DFT results

| Compound | Case | Theory | Remark | Energy of the initial state relative to the neutral passivated site alone and HF in the gas [eV] |
|---|---|---|---|---|
| near-interface Ge dangling bond (back bonds: 2 Ge, 1 O) in HfO2 on Ge(001) | 0.4 Å into the Ge from interface 2, the lower (001) face of Ge against HfO2, total charge 0, reaction: among the atoms of Ge-H + HF, a step that breaks Ge-H, O-Hf, Hf-O, O-H and Hf-F and forms Ge-F, Hf-O and H-H | r2SCAN+rVV10 | one path at one site in one model; an end point may not be fully relaxed; may include a change elsewhere in the stack; the path dips below its start; not checked against measurements | -1.36 |